Computed values

ZrNiGe (100) in Pnma, thickness t = 6.5 Å | DFT-PBEsol | work function: 4.42 eV
SrMgSn (010) in Pnma, thickness t = 7.3 Å | DFT-PBEsol | work function: 3.64 eV
Mo4ReS9Te in Cm, freestanding sheet, layer number N = 1 | rVV10 (remark: doubtful) | work function: 4.05 eV
Ca3Mg4Y2 (10-11) in P-3m1, thickness t = 12.9 Å | r2SCAN+SOC | work function: 3.06 eV
Rh2AgGa2 (100) in P4/mbm, thickness t = 7.1 Å | r2SCAN+D3(BJ)-ATM | work function: 4.52 eV
TiIrCoGe (100) in I-4m2, thickness t = 5.8 Å | r2SCAN+rVV10 | work function: 4.35 eV
Se in Pm-3m, (111) surface, 9.7 Å film | DFT (LDA) (remark: doubtful) | work function: 5.91 eV; vs lab value: Se (gray, P3121): work function = 5.9 eV (listed as electronic, not thermal, work function)
Pt2Cu3 (001) in P4_2/m, thickness t = 7.6 Å | DFT-PBEsol | work function: 5.30 eV
BaAg2GaSn (100) in P4/nmm, thickness t = 4.7 Å | hybrid DFT (HSE06) | work function: 3.30 eV
Mo8Ru (110) in I4/mmm, thickness t = 13.2 Å | r2SCAN+SOC | work function: 4.79 eV
LaCu2SnSb, thin (110)-oriented layer, ~9 Å slab cut parallel to the {100} planes of the tetragonal parent structure | DFT (r2SCAN) | work function: 3.91 eV
Fe3Pt2Ni5 (110) in P4/mmm, thickness t = 5.5 Å | DFT (r2SCAN) | work function: 4.85 eV
MgScZr2 in P4mm, (110) surface, 8.9 Å film | rev-vdW-DF2 | work function: 3.73 eV
Pt8PdAl2 (001) in C2/m, thickness t = 11.9 Å | vdW-DF3-opt2 | work function: 5.22 eV
HfTi2CrC4 (010) in C2/m, thickness t = 7.7 Å | DFT-PBEsol | work function: 3.73 eV
Sc2Ni6Si in P-3m1, (0001) surface, 5.3 Å film | DFT (r2SCAN) | work function: 4.65 eV
Nb3S4 in P-3m1, sheet, 2 layers | vdW-DF | work function: 5.81 eV
Rh3Pt in I4/mmm, (100) surface, 9.5 Å film | DFT (LDA) | work function: 5.59 eV
LaZnGa3, (100) film, about 9 Å thick, with Tl for the outermost Ga | AM05 | work function: 3.64 eV
TaNb2C3 (100) in P4/nmm, thickness t = 9.4 Å | SG4 | work function: 3.74 eV
LiSbS (010) in P2_1/m, thickness t = 10.9 Å | DFT (r2SCAN) | work function: 4.25 eV
Ag2CuAl4 in Imm2, (010) surface, 7.7 Å film | DFT-PBEsol (remark: doubtful: the cells may differ in a second way, such as a distortion that only some of them made, so their differences needn't come from the stated change) | work function: 4.49 eV
V5GaAl2, (100) film, about 9 Å thick ({110} on the underlying tetragonal axes), with Mg for the outermost Al | DFT-PBEsol | work function: 4.22 eV
ZrCo2Ni4 in I4/mmm, (101) surface, 11.0 Å film | AM05 | work function: 4.41 eV